Computed values

Task: estimate the HSE06 hybrid DFT result for InGa2AlAs4 (I-4, tetragonal).
Answer: ρ 4.982 g/cc, mean nearest-neighbour distance 2.483 Å, unit-cell parameter a 5.791 Å, cell length c 11.55 Å and average distance from the As site to its 4 nearest neighbors 2.507 Å